DFT results

* Ge1 Lu2 Mg1 O6 (P2$_{1}$/c): DFT (PBE) ρ 8.19 g/cm3, E$_{compound}$ − E$_{competing}$ phases 35 meV atom⁻¹, cohesive energy 6.03 eV/atom